We ran rVV10 on an ultrathin sheet of iron gallium sulfide (Fe<sub>2</sub>Ga<sub>2</sub>S<sub>5</sub>) [P-3m1, No. 164] (2-layer stack) (remark: not the ground state) and found that its work function is 4.54 eV.
We ran SevenNet-0 (machine-learned potential) on YGeBi [Cmcm, No. 63] and found that its bulk modulus is 50 GPa.
We ran SevenNet-l3i5 (machine-learned potential) on Ta<sub>3</sub>V<sub>5</sub>Mo<sub>4</sub>Os<sub>4</sub> intermetallic [P-43m, No. 215] and found that its shear modulus (Hill average) is 49.10 GPa, its Young's modulus (Hill average) is 137.3 GPa, its highest zone-centre vibration of the computed cell is 257.1 cm⁻¹, its energy of mixing from Ta2MoOs and V2MoOs in the Fm-3m structure is -20.82 meV/atom, its Poisson's ratio (Hill average) is 0.398 and its longitudinal speed of sound in a polycrystal is 4.643 km/s.
We ran optB86b-vdW on the (110) surface plane of ScHfRhCo intermetallic [F-43m, No. 216] (11.2 Å thick film) and found that its calculated band gap is 0.00 eV.
We ran hybrid DFT (HSE06) on the (100) surface plane of Ca<sub>2</sub>CuFeO<sub>3</sub>Se [P4/nmm, No. 129] (3.8 Å thick film) and found that its calculated band gap is 0.00 eV.
When the (100) surface plane of Mg<sub>4</sub>PdAl intermetallic [I422, No. 97] (6.7 Å thick film) is calculated with DFT (PBEsol), the surface energy is 0.98 J/m2.
We ran DFT (PBEsol) on the (110) Heusler ErAg2In surface (9.7 Å thick) and found that its surface energy is 1.00 J/m2.
We ran DFT (r2SCAN) on the (110) surface plane of zinc oxide (ZnO) [I4cm, No. 108] (9.0 Å thick film) and found that its ionization energy is 6.15 eV. In the lab, ZnO (P63mc) shows an ionisation energy of 7.3 eV (n-type, photoelectric emission).
We ran N12 on the (001) surface plane of Hf<sub>5</sub>CN<sub>4</sub> [I4/mmm, No. 139] (11.3 Å thick film) and found that its calculated band gap is 0.00 eV.
When SnBr2 [P63/m] is calculated with hybrid DFT (HSE06), the calculated band gap is 3.36 eV. Experimentally, SnBr2 (Pnma) has a band gap of 3.4 eV.
We ran r2SCAN+rVV10+SOC on the (101) surface plane of Hg<sub>2</sub>SiTe<sub>4</sub> [I-42m, No. 121] (5.6 Å thick film) and found that its ionization energy is 5.45 eV.
When the (0001) surface of PuCl3 [P63/m] (8.3 Å film) is calculated with LDA+U (remark: doubtful), the density of states within about 0.2 eV of the Fermi level is 0.614 states/eV per atom and the spin polarisation near the Fermi level is 100 %.
When the (11-20) surface plane of Pd<sub>3</sub>Ni<sub>4</sub> intermetallic [R3m, No. 160] (3.9 Å thick film) is calculated with DFT (PBEsol), the density of states within about 0.2 eV of the Fermi level is 1.771 states/eV per atom, the spin polarisation near the Fermi level is -71.96 % and the largest spin moment on one atom is 0.970 μB.
We ran optB88-vdW on a slab model of the (110) surface of ordered W<sub>0.5</sub>Mo<sub>0.5</sub>Ge<sub>2</sub> (with a thickness of about 9 Å) and found that its density of states within about 0.2 eV of the Fermi level is 0.632 states/eV per atom.
We ran HISS+SOC on the (100) surface plane of ordered InP<sub>0.5</sub>Sb<sub>0.5</sub> [Ima2, No. 46] (10.9 Å thick film) and found that its ionization energy is 5.25 eV.
When the (001) surface of Pt2Ni [I4/mmm] (11.0 Å film) is calculated with hybrid DFT (HSE06), the calculated band gap is 0.00 eV.
We ran hybrid DFT (HSE06) on the (100) surface plane of Ta<sub>2</sub>NbW<sub>5</sub> intermetallic [I4/mmm, No. 139] (9.0 Å thick film) and found that its calculated band gap is 0.00 eV.
We ran DFT (r2SCAN) on BaCaMg<sub>2</sub>Bi<sub>4</sub> intermetallic [Imma, No. 74] and found that its density is 6.772 g/cm³, its mean distance to the nearest neighbour is 3.151 Å, its lattice constant a is 6.548 Å, its lattice constant b is 6.550 Å, its lattice constant c is 24.29 Å and its mean distance from Ba to its 12 nearest neighbours is 3.751 Å.
When Cu<sub>4</sub>Si<sub>2</sub>SeS<sub>5</sub> [Cm, No. 8] is calculated with hybrid DFT (HSE06), the volume is 18.3 Å³/atom.
We ran DFT (PBEsol) on rock-salt SrTe [Fm-3m, No. 225] and found that its lattice constant a is 6.614 Å, its density is 4.940 g/cm³, its mean distance to the nearest neighbour is 3.307 Å and its mean distance from Te to its 6 nearest neighbours is 3.307 Å. As measured, it has a = 6.66 Å (cF8) and a density of 4.83 g/cm³ (rock-salt).
We ran r2SCAN+D3(BJ)-ATM on Bi substituting for Zr (site 1 of 2) in Zr3TiO8 [Cmmm] (1 in 6) (remark: doubtful) and found that its net spin moment of the cell is 0.500 μB and its largest spin moment on one atom is 0.081 μB.
We ran DFT (r2SCAN) on Mo<sub>6</sub>CoIr intermetallic [Pm-3, No. 200] and found that its volume is 15.0 Å³/atom.
We ran DFT (PBEsol) on strontium zirconium oxide (SrZrO<sub>3</sub>) [Imma, No. 74] and found that its static permittivity is 43.3. As measured, SrZrO3 (Pnma) has a static permittivity of 38 (ceramic, 293 K, at 1 MHz).
When substitutional Ag on the In site in gadolinium indium oxide (GdInO<sub>3</sub>) [P6<sub>3</sub>cm, No. 185] (1/6 substitution) is calculated with hybrid DFT (HSE06) (remark: doubtful), the calculated widest gap near the Fermi level is 1.860 eV.
We ran DFT (PBEsol) on the (100) surface of Nb2CuSi2 [Immm] (3.7 Å film) and found that its work function is 4.23 eV.
We ran GW (G0W0 from r2SCAN) on the neutral Sn vacancy (site 5 of 5) in magnesium tin oxide (Mg<sub>3</sub>Sn<sub>5</sub>O<sub>8</sub>) [Pm, No. 6] (32 atoms per supercell) and found that its calculated gap between filled and empty levels is 0.957 eV.
When substitutional Li on the Zn site in niobium zinc tin carbide (Nb<sub>4</sub>ZnSnC<sub>2</sub>) [P-6m2, No. 187] (1/4 substitution) is calculated with DFT (PBEsol), the density of states within about 0.4 eV of the Fermi level is 0.515 states/eV per atom.
We ran HSEsol on the (100) surface plane of vanadium oxide (VO<sub>2</sub>) [Cmcm, No. 63] (8.4 Å thick film) and found that its net moment is 0.33 μB/atom.
We ran optB86b-vdW on substitutional Cd on the Zn site in RuZn<sub>4</sub> intermetallic [I4/m, No. 87] (1/20 substitution) (remark: doubtful: it includes the strain energy of another functional's geometry) and found that its substitution energy is 0.60 eV.
We ran DFT (PBEsol) on the (0001) surface plane of Ru<sub>3</sub>Co intermetallic [P6<sub>3</sub>/mmc, No. 194] (6.2 Å thick film) and found that its surface energy is 2.89 J/m2.
When substitutional Hg on the Al site (next to 12 Al) in AgCu<sub>2</sub>Al<sub>4</sub> intermetallic [R-3m, No. 166] (1/16 substitution) is calculated with DFT (LDA), the density of states within about 0.4 eV of the Fermi level is 0.277 states/eV per atom.
We ran DFT (r2SCAN) on the (110) surface plane of YPdNiIn intermetallic [F-43m, No. 216] (7.0 Å thick film) and found that its density of states within about 0.2 eV of the Fermi level is 0.637 states/eV per atom.